Calculated properties

We ran r2SCAN+D3(BJ) on WHf2S4Se2 in P3m1 and found that its formation energy is -1.27 eV per atom.
When Ga2AlB2N5 in R3m is calculated with PET-MAD-S 1.6 (machine-learned potential), the formation energy is -0.79 eV per atom.
We ran SevenNet-l3i5 (machine-learned potential) on L12 TmIn3 and found that its formation energy is -0.38 eV per atom.
When FeCo2Rh in Pnma is calculated with PET-OMat-S (machine-learned potential), the formation energy is 0.04 eV per atom.
We ran LAK on CsRb2RhO4 in I-4m2 (remark: doubtful: it includes the strain energy of another functional's geometry) and found that its formation energy is -1.30 eV per atom.
We ran HSE06 on In2Ga2B4AsP7 in P1 (P1-ordered, unlike-pair fraction 32%) (remark: doubtful: a label or description may not fit the structure that was computed) and found that its formation energy is -0.18 eV per atom.
We ran HSE06 on Y2Ru3RhB4C2 in C222 (remark: doubtful: it includes the strain energy of another functional's geometry) and found that its formation energy is -0.44 eV per atom.
We ran r2SCAN+D3(BJ) on HfSn2PtSe8 in P2/m and found that its formation energy is -0.68 eV per atom.
We ran PBEsol on Sc2PdSb3 in P-4m2 and found that its formation energy is -0.65 eV per atom.
When Co7Ni2 in P-31m is calculated with r2SCAN+rVV10, the formation energy is -0.01 eV per atom.
We ran MACE-MPA-0 (machine-learned potential) on VSb3N5 in Cm and found that its formation energy is 0.24 eV per atom.
We ran MACE-MPA-0 (machine-learned potential) on MnCoSi in P-62m and found that its formation energy is -0.46 eV per atom.
When Co2CuSn in Fm-3m is calculated with SevenNet-0 (machine-learned potential), the formation energy is 0.05 eV per atom.
When V5PtC2 in Immm is calculated with PBEsol, the formation energy is -0.49 eV per atom.
When Y4SiPTeSe in Imma (C2/m-ordered, unlike-pair fraction 50%) is calculated with HSE06 (remark: doubtful: it includes the strain energy of another functional's geometry), the formation energy is -1.66 eV per atom.
We ran revTPSS on Sc2SnGeO5 in P3m1 (remark: doubtful: it includes the strain energy of another functional's geometry) and found that its formation energy is -2.20 eV per atom.
When Cu2TiSe2Te in Imm2 is calculated with PET-MAD-S 1.6 (machine-learned potential), the formation energy is -0.55 eV per atom.
We ran AM05 on Zr6PtSn in Pm-3 and found that its formation energy is -0.51 eV per atom.
When NbS2 in P63mc is calculated with BEEF-vdW, the formation energy is -1.06 eV per atom. As measured, NbS2 (phase not stated) has a formation enthalpy of -356 kJ/mol, or -1.23 eV/atom (298.15 K).
We ran PBEsol on Ba2SrInO in P4/mmm and found that its formation energy is -1.30 eV per atom.
We ran PBEsol on Pb2SnHg2Se5 in R3m and found that its formation energy is -0.35 eV per atom.
We ran PBEsol on BaSrCa2S8 in P422 and found that its formation energy is -1.44 eV per atom.
When SFMO (Sr2FeMoO6) in I4/m is calculated with mBEEF (remark: doubtful: it includes the strain energy of another functional's geometry), the formation energy is -2.58 eV per atom.
When Ta2NbTe4 in Pm is calculated with PBEsol, the formation energy is -0.39 eV per atom.